According to EAM (force field), tetragonal Au<sub>4</sub>Pt (I4/m, No. 87) (+1.5% biaxial strain in the (100) plane) has a cell volume per atom of 18 Å³/atom.

According to GGA-PBEsol, orthorhombic MoSi<sub>2</sub>W (Imm2, No. 44) has a cell volume per atom of 15 Å³/atom.